Simulation summary

hybrid DFT (HSE06) gives YCo2NiB in P4/mmm (remark: doubtful: a missing or small moment may come from starting with too little spin, or none; without LO-TO splitting) a highest Γ-point phonon frequency of 604 cm^-1. BLYP+D3(BJ) predicts that rhombohedral SrCaNBr in R3m, No. 160 has a CBM effective mass of 0.59 m₀. DFT (PBEsol) predicts that antiperovskite Mn3CuN in Pm-3m, No. 221 (remark: not the ground state) has a magnetic moment per atom of 0.96 μ_B/atom. PET-OMat-S (machine-learned potential) gives La2NiAg in R3m a lowest optical-branch frequency at the BZ center (negative for an imaginary mode) of 64.76 cm^-1. DFT (r2SCAN) gives rhombohedral magnesium mercury zinc sulfide (Mg2HgZnS4) in R3m, No. 160 (remark: doubtful) a Tr(κ_L)/3 at 300 K of 3.797 W/m-K and a κ_l,avg (300 K, no isotope scattering) of 3.908 W/m-K. DFT (r2SCAN) gives Hf2ZrMoSe8 in C2/m (remark: not the ground state) a density of states within about 0.4 eV of the Fermi energy of 0.292 states/eV per atom, a spin polarisation near the Fermi level of 75.69 % and a largest local magnetic moment (spin contribution) of 1.710 Bohr magnetons. DFT (PBEsol) gives Mg2Zn2S3Te in Amm2 (-3.6% uniaxial strain along [010], other dimensions held) (remark: doubtful) a static relative permittivity of 8.5. DFT (PBEsol) gives Ta2GaB in P63/mmc (remark: without LO-TO splitting) a highest Γ-point phonon frequency of 707 cm^-1.